Simulation summary

compound	system	method	remark	total (ionic + electronic) dielectric constant in the c direction
(Y, F) co-substituted perovskite BaTiO3 (1 Y on Ti sites and 1 F on O sites per 8 formula units)	stress-free P1 cell, most stable ordering found, pseudocubic frame with a ≤ b ≤ c, single-domain state at 0 K, strain held fixed	r2SCAN+rVV10 with PBEsol's Born charges and ε∞	this method missed its lab check; the cell is polar, so this may be a frozen ferroelectric's response	26.1